| crystal | space group | case | method | electron affinity [eV] |
|---|---|---|---|---|
| rutile GeO<sub>2</sub> | #136 | (110) slab, d<sub>slab</sub> = 15.6 Å | r2SCAN+rVV10 | 6.0 |